Compound, Symmetry, Functional, Remark, "E_mix (ref. Rb4AuICl2 and K4AuICl2, both P2/m) [meV per atom]"
KRb3AuICl2, Pm, SOGGA, doubtful: it includes the strain energy of another functional's geometry, 1.024